Relaxed structures from a DFT study of the recoil ejection of Ru from the surface of bare Ru(0001)

They can include metastable forms, forms that only their symmetry keeps from distorting, and reference structures, such as a clean host or a free molecule. Many lattices were held, and may come from another functional. Learned potentials proposed many of the starting structures, and made any amorphous part.

A slab (60 Ru atoms), relaxed in PBEsol with the first 24 atoms held:
60
Lattice="9.3427 0 0 -4.6713 8.091 0 0 0 22.5" pbc="T T F"
Ru 3.114 0 2
Ru 7.786 0 2
Ru 0.779 1.348 2
Ru 5.45 1.348 2
Ru -1.557 2.697 2
Ru 3.114 2.697 2
Ru 0.779 4.045 2
Ru 5.45 4.045 2
Ru -1.557 5.394 2
Ru 3.114 5.394 2
Ru -3.893 6.742 2
Ru 0.779 6.742 2
Ru 1.557 0 4.126
Ru 6.228 0 4.126
Ru -0.779 1.348 4.126
Ru 3.893 1.348 4.126
Ru 1.557 2.697 4.126
Ru 6.228 2.697 4.126
Ru -0.779 4.045 4.126
Ru 3.893 4.045 4.126
Ru -3.114 5.394 4.126
Ru 1.557 5.394 4.126
Ru -0.779 6.742 4.126
Ru 3.893 6.742 4.126
Ru 0.775 1.342 6.234
Ru 5.447 1.342 6.234
Ru 3.111 2.69 6.234
Ru 7.782 2.69 6.234
Ru 0.775 4.039 6.234
Ru 5.446 4.039 6.234
Ru -1.56 5.387 6.234
Ru 3.111 5.387 6.234
Ru 0.775 6.736 6.234
Ru 5.446 6.736 6.234
Ru -1.561 8.084 6.234
Ru 3.111 8.084 6.234
Ru 1.558 0.001 8.362
Ru 6.23 0.001 8.362
Ru -0.777 1.35 8.362
Ru 3.894 1.35 8.362
Ru 1.558 2.698 8.362
Ru 6.23 2.698 8.362
Ru -0.777 4.047 8.362
Ru 3.894 4.047 8.362
Ru -3.113 5.395 8.362
Ru 1.558 5.395 8.362
Ru -0.777 6.744 8.362
Ru 3.894 6.744 8.362
Ru 0.775 1.341 10.404
Ru 5.446 1.341 10.404
Ru 3.111 2.689 10.404
Ru 7.782 2.69 10.404
Ru 0.775 4.038 10.404
Ru 5.446 4.038 10.404
Ru -1.561 5.386 10.404
Ru 3.111 5.387 10.404
Ru 0.775 6.735 10.404
Ru 5.446 6.734 10.404
Ru -1.56 8.084 10.404
Ru 3.111 8.083 10.404

A slab (60 Ru atoms), relaxed in RPBE with the first 24 atoms held:
60
Lattice="9.3427 0 0 -4.6713 8.091 0 0 0 22.5" pbc="T T F"
Ru 3.114 0 2
Ru 7.786 0 2
Ru 0.779 1.348 2
Ru 5.45 1.348 2
Ru -1.557 2.697 2
Ru 3.114 2.697 2
Ru 0.779 4.045 2
Ru 5.45 4.045 2
Ru -1.557 5.394 2
Ru 3.114 5.394 2
Ru -3.893 6.742 2
Ru 0.779 6.742 2
Ru 1.557 0 4.126
Ru 6.228 0 4.126
Ru -0.779 1.348 4.126
Ru 3.893 1.348 4.126
Ru 1.557 2.697 4.126
Ru 6.228 2.697 4.126
Ru -0.779 4.045 4.126
Ru 3.893 4.045 4.126
Ru -3.114 5.394 4.126
Ru 1.557 5.394 4.126
Ru -0.779 6.742 4.126
Ru 3.893 6.742 4.126
Ru 0.774 1.339 6.298
Ru 5.445 1.339 6.298
Ru 3.11 2.688 6.298
Ru 7.781 2.688 6.299
Ru 0.774 4.036 6.298
Ru 5.445 4.036 6.298
Ru -1.562 5.385 6.298
Ru 3.109 5.385 6.298
Ru 0.774 6.733 6.298
Ru 5.445 6.733 6.298
Ru -1.562 8.082 6.298
Ru 3.109 8.082 6.298
Ru 1.558 0.001 8.47
Ru 6.23 0.001 8.47
Ru -0.777 1.35 8.47
Ru 3.894 1.349 8.47
Ru 1.558 2.698 8.47
Ru 6.229 2.699 8.47
Ru -0.778 4.047 8.47
Ru 3.894 4.047 8.469
Ru -3.113 5.395 8.47
Ru 1.558 5.395 8.47
Ru -0.777 6.744 8.47
Ru 3.894 6.744 8.469
Ru 0.778 1.345 10.561
Ru 5.449 1.346 10.561
Ru 3.114 2.693 10.561
Ru 7.785 2.694 10.561
Ru 0.777 4.043 10.56
Ru 5.449 4.043 10.561
Ru -1.558 5.391 10.561
Ru 3.113 5.391 10.56
Ru 0.778 6.74 10.561
Ru 5.448 6.74 10.561
Ru -1.558 8.088 10.561
Ru 3.114 8.088 10.561
